Simulation summary

monoclinic Cs₂F₆LiNa₃ (C2) / RPA@r2SCAN / mixing enthalpy with respect to Immm CsNa₂F₃ and Immm CsLi₂F₃: 7.1 meV/atom
monoclinic Cs₂F₆Li₃Na (C2) / LDA (remark: doubtful: it includes the strain energy of another functional's geometry) / mixing enthalpy with respect to Immm CsNa₂F₃ and Immm CsLi₂F₃: 6.889 meV/atom
tetragonal CsF₃LiNa (I4mm) / r2SCAN (remark: doubtful: the cell and its end members may not have kept one structure) / mixing enthalpy with respect to Immm CsNa₂F₃ and Immm CsLi₂F₃: 9.127 meV/atom